When the reaction [C3H4F3S]* + Hf(NMe2)4 → NMe2* + [C3H4F3S]Hf(NMe2)3 (Hf(NMe2)4 = tetrakis(dimethylamido)hafnium) at a full inhibitor layer of CF3C2H4SH (bound by CF3C2H4SH → C3H4SF3* + ½ H2; 6.1 per nm²) on bare W(110) (1.48 nm² cell) is calculated with r2SCAN+rVV10 (remark: not checked against measurements; an inhibitor lifts off the surface, over an unknown barrier; from a constrained structure, not a true saddle), the transition-state energy relative to the separated reactants is 9.35 eV and the E$_{a}$ from the adsorbed state is 9.96 eV.

When the reaction [C4H10O3Si]H* + RuO4 → [C4H10O3Si]ORuO2(OH)* at a full inhibitor layer of butyltrihydroxysilane (bound by Si(nBu)(OH)3 → SiC4H11O3* + ½ H2; 5.1 per nm²) on bare ruthenium(0001) (A = 1.57 nm² per cell) is calculated with optB88-vdW//r2SCAN+rVV10 (remark: not checked against measurements), the transition-state energy relative to the separated reactants is 0.54 eV and the E(adsorbed products) − E(separated reactants) is -1.48 eV.

When the reaction Ru(tmm)(CO)3 → Ru(tmm)(CO)2* + CO* (Ru(tmm)(CO)3 = tricarbonyl(trimethylenemethane)ruthenium) at a full inhibitor layer of imidazole (bound by imidazole → C3H3N2* + ½ H2; 3.9 per nm²), less one molecule per cell, on bare TiN(100) (1.78 nm² cell) is calculated with optB88-vdW//r2SCAN+rVV10 (remark: not checked against measurements; from a constrained structure, not a true saddle; the inhibitors move aside, over an unknown barrier; the top may be a constrained point on the way into the layer), the transition-state energy relative to the separated reactants is -0.39 eV and the ΔE$_{TS}$ = E$_{TS}$(with inhibitor) − E$_{TS}$(without inhibitor), best site on each surface is 0.18 eV.

When the reaction Ru(PhEt)(Et-chd) → Ru(Et-chd)* + PhEt* (Ru(PhEt)(Et-chd) = (1-ethyl-1,4-cyclohexadiene)(ethylbenzene)ruthenium) at a full inhibitor layer of acetylacetone (enol) (bound by Hacac → C5H7O2* + ½ H2; 2.7 per nm²), less one molecule per cell, on bare copper(111) (A = 1.48 nm² per cell) is calculated with r2SCAN+rVV10 (remark: not checked against measurements; from a constrained structure, not a true saddle; the inhibitors move aside, over an unknown barrier), the transition-state energy relative to the separated reactants is -0.80 eV, the E$_{a}$ from the adsorbed state is 0.40 eV and the ΔE$_{TS}$ = E$_{TS}$(with inhibitor) − E$_{TS}$(without inhibitor), best site on each surface is -0.35 eV.

When the reaction O-H* + HfCp(NMe2)3 → O-Hf(C5H5)(NMe2)2* + HNMe2 (HfCp(NMe2)3 = (cyclopentadienyl)tris(dimethylamido)hafnium) at a full inhibitor layer of benzotriazole (bound by benzotriazole + OH* → C6H4N3* + H2O; 4.2 per nm²) on amorphous HfO2 with 6.7 OH per nm² (1.19 nm² cell) is calculated with HSE06-D3(BJ)//r2SCAN+rVV10 (remark: not checked against measurements; a surface atom is drawn up, over an unknown barrier; from a constrained structure, not a true saddle; one patch of a glass that a learned potential made), the transition-state energy relative to the separated reactants is 3.79 eV, the E$_{a}$ from the adsorbed state is 4.75 eV and the ΔE$_{TS}$ = E$_{TS}$(with inhibitor) − E$_{TS}$(without inhibitor), best site on each surface is 5.54 eV.

When the reaction O-H* + Ru(EtCp)2 → O-Ru(EtCp)* + EtCpH (Ru(EtCp)2 = bis(ethylcyclopentadienyl)ruthenium) at a full inhibitor layer of (dimethylamino)dimethyl(octyl)silane (bound by SiMe2(nOct)(NMe2) + H* → SiC10H23* + C2H7N; 2.8 per nm²) on amorphous SiO$_{2}$ with 4.1 OH/nm² (A = 1.45 nm² per cell) is calculated with HSE06-D3(BJ)//r2SCAN+rVV10 (remark: not checked against measurements; from a constrained structure, not a true saddle; one patch of a glass that a learned potential made; the slab has a lower form), the transition-state energy relative to the separated reactants is 6.99 eV and the E$_{a}$ from the adsorbed state is 8.07 eV.

We ran r2SCAN+rVV10 on the reaction [C8H11O2Si]* + Mo(CO)6 → [C8H11O2Si]Mo(CO)5* + CO at a full inhibitor layer of trimethoxy(phenyl)silane (bound by SiPh(OMe)3 + H* → SiC8H11O2* + CH4O; 1.8 per nm²) on amorphous Al$_{2}$O$_{3}$ with 7.2 OH/nm² (A = 1.11 nm² per cell) (remark: not checked against measurements; one patch of a glass that a learned potential made; the slab has a lower form) and found that its transition-state energy relative to the separated reactants is 0.70 eV, its E$_{a}$ from the adsorbed state is 1.31 eV, its E(adsorbed products) − E(separated reactants) is 0.23 eV and its energy of the separated products relative to the separated reactants is 0.32 eV.

We ran r2SCAN+rVV10 on the reaction [C6H5N]H* + MoO2Cl2 → [C6H5N]MoOCl2(OH)* at a full inhibitor layer of aniline (bound by aniline + OH* → C6H6N* + H2O; 3.6 per nm²) on wurtzite-type CoO(0001) surface with a bridging OH coverage of 5.7 nm⁻² (model of the native oxide of Co) (A = 1.40 nm² per cell) (remark: not checked against measurements; an unconfirmed saddle; its electronic state is in doubt) and found that its transition-state energy relative to the separated reactants is 0.06 eV and its E$_{a}$ from the adsorbed state is 2.01 eV.